Computed values

r2SCAN+rVV10 predicts that BeSn2F6 [C2/c] has a hole mass (at 14° from the normal to the ab plane) of 1.8 m_e, a hole mass (along b) of 7.6 m_e and a hole mass (at 14° from a) of 17 m_e.
r²SCAN predicts that HoCr4Al8 [I4/mmm] (remark: 4f moments left out) has a log moment slope with log volume of 1.01 and a hydrostatic bulk modulus of 97.7 GPa.
r²SCAN gives EuZnB5O10 [P21/c] a magnetisation of 0.45 T.
r²SCAN gives TiPdIn [Cmcm] an electrons per atom (filled shells, In 5p) of 2.5 and a band centre from the Fermi level (filled shells, In 5p) of -3.22 eV.
r²SCAN predicts that Pd4Pt3Au2 [C2/m] has a magnetisation of 0.17 T and a spin polarisation at Fermi level of -39 %.
r²SCAN gives AuSc5Se4 [I4/m] an interband ε2 (0.5 eV) of 50, an interband ε2 (0.75 eV) of 40, an interband ε2 (1 eV) of 31, an interband ε2 (1.25 eV) of 20, an interband ε2 (1.5 eV) of 17 and an interband ε2 (2 eV) of 10.
r²SCAN gives Zn6InGa2 [P4/mmm] an electrons per atom (filled shells, Zn 3d) of 10, a band centre from the Fermi level (filled shells, Zn 3d) of -7.85 eV, an electrons per atom (filled shells, In 5s) of 1.3, a band centre from the Fermi level (filled shells, In 5s) of -4.20 eV, an electrons per atom (filled shells, In 5p) of 1.6 and a band centre from the Fermi level (filled shells, In 5p) of -4.62 eV.
r²SCAN gives Na4PtIn3O8 [C2/m] an electron density of states mass of 0.99 m_e, an effective density of conduction states at 300 K of 2.5e+19 per cm³, a distance to the next conduction band of its spin of 0.40 eV, a hole mass of 13 m_e, a hole density of states mass of 11 m_e and an effective density of valence states at 300 K of 9.6e+20 per cm³.